First-principles data

non-crystalline In–Ga–Zn oxide with [In]:[Ga]:[Zn] = 1:3:6, Zn atom (bonded to 4 O at 1.87 to 2.14 Å), defect-free, quenched sample 7 / LAK on r2SCAN geometries (remark: such values missed their lab check; a learned potential made the glass) / zinc-67 quadrupolar coupling C_Q: -30.3 MHz
InGaZnO4 in the amorphous state, Zn atom (bonded to 4 O; 3.23 Å from the defect) at an O vacancy with one H 2.2 Å away (charge -1; as H on metal; the missing O was bonded to 1 Ga and 2 Zn; the metals nearest to the vacant site are Zn at 1.6 Å, Ga at 1.7 Å, Zn at 1.7 Å, Zn at 2.7 Å and Zn at 3.3 Å) / r2SCAN (remark: such values missed their lab check; a learned potential made the glass; it may ionize in a larger cell; metals trap two of the electrons, and in HSE06 such forms are almost never as stable as charge +1; the sign means little, as η is near 1) / zinc-67 quadrupolar coupling C_Q: -29.7 MHz / quadrupole asymmetry parameter η: 0.97
amorphous In-Zn-O with In:Zn = 1:2, Zn atom (bonded to 4 O; to 3 O without the defect; 3.96 Å from the defect) at an O vacancy (charge 0; the missing O was bonded to 1 In and 3 Zn; nearest metals Zn at 1.7 Å, In at 2.4 Å, Zn at 2.4 Å, Zn at 2.7 Å and Zn at 3.0 Å) / r2SCAN (remark: such values missed their lab check; a learned potential made the glass) / zinc-67 quadrupolar coupling C_Q: 19.3 MHz / quadrupole asymmetry parameter η: 0.57
amorphous Ga-Zn-O with Ga:Zn = 1:5, Zn atom (bonded to 4 O; 3.79 Å from the defect) at interstitial H (charge -1; as H on metal; nearest metals Zn at 1.7 Å, Ga at 1.8 Å, Zn at 2.2 Å, Zn at 3.0 Å and Zn at 3.1 Å) / HSE06 on r2SCAN geometries (remark: such values missed their lab check; a learned potential made the glass; usually not the lowest form at this charge) / zinc-67 quadrupolar coupling C_Q: -15.4 MHz